{"formula": "hexafluoroacetylacetone (enol) adsorbed on bare Ru(0001)", "case": "adsorbed as the whole molecule, 0.99 per square nanometre", "xc": "r2SCAN+rVV10", "net Bader charge on the adsorbate [e]": -1.08, "work function change on adsorption [eV]": 0.08}
{"formula": "CHF3 adsorbed on Si(100)-(2×1), with one F on each dimer atom", "case": "coverage 0.85 per nm², intact", "xc": "r2SCAN+rVV10", "net Bader charge on the adsorbate [e]": -0.01, "vacuum level shift on adsorption [eV]": -0.13}
{"formula": "W(CH3)2/W(110) adsorption system", "xc": "rev-vdW-DF2", "net Bader charge on the adsorbate [e]": -0.48, "work function change on adsorption (one adsorbate per 1.14 nm²) [eV]": -0.74, "highest harmonic wavenumber of the adsorbate [cm-1]": 2950}
{"formula": "Cp adsorbed on Mo(321)", "xc": "rev-vdW-DF2", "net Bader charge on the adsorbate [e]": -0.52, "work function change on adsorption (one adsorbate per 1.11 nm²) [eV]": -0.46, "highest harmonic wavenumber of the adsorbate [cm-1]": 3140}
{"formula": "Ti(NMe2)4 adsorbed on Si0.5Ge0.5(100)-(2×1), with one H on each dimer atom", "case": "coverage 0.82 per nm², intact", "xc": "r2SCAN+rVV10", "remark": "one random arrangement of the alloy", "net Bader charge on the adsorbate [e]": 0.00, "vacuum level shift on adsorption [eV]": -0.23}
{"formula": "CH adsorbed on (100)-oriented CoSi with Co/Si termination after predeposition of 16.2 Si atoms/nm²", "case": "surface cell area 1.17 nm²", "xc": "rev-vdW-DF2", "remark": "the surface itself rearranges; the layer rearranges into a lower form than its reference; the layer is metastable", "net Bader charge on the adsorbate [e]": -1.92, "work function change on adsorption [eV]": 0.04, "highest harmonic wavenumber of the adsorbate [cm-1]": 2991}
{"formula": "H2* on H-precovered Rh(111), 13.9 H nm⁻²", "case": "surface cell area 1.01 nm²", "xc": "rev-vdW-DF2", "net Bader charge on the adsorbate [e]": 0.03, "work function change on adsorption [eV]": -0.21, "highest harmonic wavenumber of the adsorbate [cm-1]": 2137}
{"formula": "Ta(NH2)I4(ads) on nitrogen-terminated ε-TaN(10-11)", "xc": "rev-vdW-DF2", "remark": "some starts fell apart, so it may be short-lived", "net Bader charge on the adsorbate [e]": -0.74, "work function change on adsorption (one adsorbate per 1.12 nm²) [eV]": 0.57, "highest harmonic wavenumber of the adsorbate [cm-1]": 3376}
{"formula": "CH2CH2CCCHCHC/Ir(211) adsorption system", "xc": "rev-vdW-DF2", "net Bader charge on the adsorbate [e]": -0.75, "work function change on adsorption (one adsorbate per 1.09 nm²) [eV]": -0.78, "highest harmonic wavenumber of the adsorbate [cm-1]": 3059}
{"formula": "H2 on Si-terminated tetragonal MoSi2(112) with 14.5 preadsorbed O atoms per nm²", "case": "surface cell area 1.24 nm²", "xc": "rev-vdW-DF2", "remark": "the surface itself rearranges; the layer has a lower arrangement that the search missed; may include a further rebuilding of the surface", "net Bader charge on the adsorbate [e]": 0.00, "work function change on adsorption [eV]": -0.04, "highest harmonic wavenumber of the adsorbate [cm-1]": 4255}
{"formula": "pyrrole adsorbed on 4H-SiC(0001), with one OH on each top Si atom", "case": "adsorbed as the whole molecule, 1.02 per square nanometre", "xc": "r2SCAN+rVV10", "remark": "an idealized termination", "net Bader charge on the adsorbate [e]": 0.03, "vacuum level shift on adsorption [eV]": 0.25}
{"formula": "atomic O adsorbed on β-Si3N4(0001) with 6.0 F and 6.0 NH per nm²", "case": "θ = 0.67 nm⁻²", "xc": "r2SCAN+rVV10", "remark": "a bond of the surface opens", "net Bader charge on the adsorbate [e]": -1.00, "vacuum level shift on adsorption [eV]": 0.12, "magnitude of the adsorbate's Hirshfeld spin moment [μB]": 0.00}
{"formula": "SiMe3(OMe) adsorbed on amorphous Si2N2O with 1.7 NH2, 3.4 OH and 3.4 NH per nm²", "case": "adsorbed as the whole molecule, 0.85 per square nanometre", "xc": "r2SCAN+rVV10", "remark": "one small patch, and a learned potential made the glass; the surface is metastable, as it has a lower form", "net Bader charge on the adsorbate [e]": 0.03, "vacuum level shift on adsorption [eV]": -0.58}
{"formula": "Co(0001) with adsorbed WOCl4 and no other surface species or termination layer", "case": "adsorbed as the whole molecule, 1.19 per square nanometre", "xc": "r2SCAN+rVV10", "remark": "partly dissociated, with a bond stretched by over 18%; at best metastable, as a reacted form is lower in r2SCAN+rVV10", "net Bader charge on the adsorbate [e]": -1.18, "work function change on adsorption [eV]": 0.46, "magnitude of the adsorbate's Hirshfeld spin moment [μB]": 0.25}
{"formula": "SiCH3(ads) on Al-terminated CuAl2(001), θ phase", "xc": "rev-vdW-DF2", "net Bader charge on the adsorbate [e]": -1.36, "work function change on adsorption (one adsorbate per 1.46 nm²) [eV]": -0.06, "highest harmonic wavenumber of the adsorbate [cm-1]": 3025}
{"formula": "iPrOH adsorbed on α-cristobalite SiO2(101) with 4.9 single silanols per nm²", "case": "coverage 0.61 per nm², intact", "xc": "r2SCAN+rVV10", "net Bader charge on the adsorbate [e]": 0.05, "vacuum level shift on adsorption [eV]": -0.42}